First-principles data

| crystal | symmetry | system | theory | result |
|---|---|---|---|---|
| La3AlS6 | Cmc21 | - | r2SCAN meta-GGA | maximum directional lattice thermal conductivity at 300 K from the Boltzmann transport equation with r2SCAN 3.50 W/(m K) |
| Na6Ni3MnSb2O12 | P2 | - | r2SCAN+U, with HSE06's ε∞ | static k value 9 |
| Sc6Se2S3 | C2/m | - | GGA-PBEsol | calculated density 4.13 g/cc; decomposition energy (negative if stable) 46 meV per atom; electronic DOS g(E_F) 0.46 per eV per atom |
| CaCu2O4 | I41/a | (110) surface plane | r2SCAN+U | γ_surf 1.5 J m-2 |